Calculated properties

* (V_N + O) near the interface of polar-oriented GaN with overlying Si3N4, 1.2 Å deep in a-Si3N4 on Ga-face GaN (0001), interface 1: HISS (remark: one site in one model; shallow levels aren't counted) stable charge state for EF from EV to EC in GaN 1 e